[DFT (PBEsol)] orthorhombic WUB4 in No. 65: largest U–ligand distance in the first coordination shell = 3.108 Å
[DFT (PBEsol)] UIrSi in Pnma: largest U–ligand distance in the first coordination shell = 3.384 Å